Simulation summary

Compound & Space group & Case & Functional & Remark & Result \\
\hline
MoAg & P4/mmm, tetragonal & biaxially strained by -1.2% in the (001) plane & PBEsol & doubtful & strain energy per atom 5.796 meV per atom \\
InAlP2 & R3m, rhombohedral & uniaxially strained by +2.4% along [11-20], zero transverse strain & GFN1-xTB (tight binding) & - & strain energy per atom 4.480 meV per atom; uniaxial stress σ (positive in tension) 2.492 GPa \\
wurtzite SiGe & P63mc & -1.5% uniaxial strain along [11-20] & PW91 & - & strain energy per atom 2.352 meV per atom; uniaxial stress σ (positive in tension) -2.264 GPa \\
Ca2AsCl & P3m1, trigonal & biaxially strained by +3% in the (0001) plane & PET-MAD-S 1.6 (machine-learned potential) & - & strain energy per atom 10.77 meV per atom; avg. in-plane stress (+ = tension) 1.831 GPa \\
Ta3Nb3As2P4 & Cm & -3% biaxial strain in the (001) plane, other dimensions held & PET-OMAD-S (machine-learned potential) & - & strain energy per atom 38.57 meV per atom; avg. in-plane stress (+ = tension) -13.88 GPa \\
spinel manganese gallium oxide & - & uniaxially strained by +3% along [110], zero transverse strain & MACE-MPA-0+D3(BJ) (machine-learned potential) & - & strain energy per atom 7.918 meV per atom; uniaxial stress σ (positive in tension) 7.460 GPa \\
W3MoO12 & Pmm2, orthorhombic & uniaxially strained by +2.4% along [010], zero transverse strain & PET-OMAD-S (machine-learned potential) & - & strain energy per atom 7.834 meV per atom; uniaxial stress σ (positive in tension) 7.449 GPa \\
Y2Sc3N5 & C2/m, monoclinic & uniaxially strained by +3% along [100], zero transverse strain & PET-OMAD-S (machine-learned potential) & - & strain energy per atom 12.06 meV per atom; uniaxial stress σ (positive in tension) 10.22 GPa \\
L12 scandium trialuminide & Pm-3m, cubic & biaxially strained by +1.5% in the (001) plane & PET-OMat-S (machine-learned potential) & - & strain energy per atom 4.290 meV per atom; avg. in-plane stress (+ = tension) 2.585 GPa \\
Hf2Zr2NbC3N2 & Imm2, orthorhombic & biaxially strained by -4.5% in the (100) plane & PET-OMat-S (machine-learned potential) & - & strain energy per atom 88.08 meV per atom; avg. in-plane stress (+ = tension) -27.57 GPa \\
WReO6 & - & freestanding sheet, biaxially strained in plane by +0.5% & PBEsol & - & strain energy per atom 0.792 meV per atom; average in-plane stress (tensile positive) 1.686 N/m \\
Al2PAs & R3m, rhombohedral & biaxially strained by -2% in the (0001) plane & SevenNet-l3i5 (machine-learned potential) & - & strain energy per atom 9.314 meV per atom; avg. in-plane stress (+ = tension) -3.494 GPa \\
Si5CGe4 & R3m, rhombohedral & biaxially strained by +3% in the (0001) plane & SevenNet-0 (machine-learned potential) & - & strain energy per atom 9.975 meV per atom; avg. in-plane stress (+ = tension) 2.780 GPa \\
MoSSe & - & sheet, +3.6% uniaxial strain along a shortest lattice vector, other dimensions held & PET-OMAD-S (machine-learned potential) & - & strain energy per atom 13.89 meV per atom; 2D uniaxial stress σ (positive in tension) 4.071 N/m \\
Ti3VSi4 & Pmmm, orthorhombic & biaxially strained by +3% in the (010) plane & MACE-MPA-0 (machine-learned potential) & - & strain energy per atom 8.125 meV per atom; avg. in-plane stress (+ = tension) 1.865 GPa \\
In2GaAl3P6 & Cm, monoclinic & -1% uniaxial strain parallel to [010] & PBEsol & - & strain energy per atom 0.782 meV per atom; uniaxial stress σ (positive in tension) -1.124 GPa \\
Ni2GeSi & Pmm2, orthorhombic & +0.8% uniaxial strain parallel to [100] & PET-OMat-S (machine-learned potential) & - & strain energy per atom 0.046 meV per atom; uniaxial stress σ (positive in tension) 0.154 GPa \\
Pt3SeS5 & - & sheet, +1.5% biaxial strain in its plane & PET-OMat-S+D3(BJ) (machine-learned potential) & - & strain energy per atom 5.164 meV per atom; average in-plane stress (tensile positive) 1.445 N/m \\
InGa3AlSb5 & R3m, rhombohedral & biaxially strained by -2% in the (0001) plane & revTPSS & - & strain energy per atom 8.359 meV per atom; avg. in-plane stress (+ = tension) -2.244 GPa \\
Na3AgO & Pm-3m, cubic & biaxially strained by -2.4% in the (001) plane & LDA & - & strain energy per atom 6.019 meV per atom; avg. in-plane stress (+ = tension) -2.253 GPa \\
V2NbN3 & P-6, hexagonal & (0001) plane strained biaxially by +2.25%, remaining dimensions unchanged & PET-OMAD-S (machine-learned potential) & - & strain energy per atom 20.16 meV per atom; avg. in-plane stress (+ = tension) 14.05 GPa \\
AgCuCoSn & Pmm2, orthorhombic & shear strain of +4.5% between the [010] and [100] directions & PET-MAD-S 1.6 (machine-learned potential) & - & strain energy per atom 4.333 meV per atom; shearing stress 2.068 GPa \\
strontium aluminum tantalate & P4/mmm, tetragonal & biaxially strained by +2% in the (001) plane & PET-MAD-S 1.6 (machine-learned potential) & - & strain energy per atom 10.61 meV per atom; avg. in-plane stress (+ = tension) 6.825 GPa \\
SnCdSSe & - & freestanding sheet, biaxially strained in plane by -1.6% & LDA & - & strain energy per atom -2.378 meV per atom; average in-plane stress (tensile positive) 0.234 N/m \\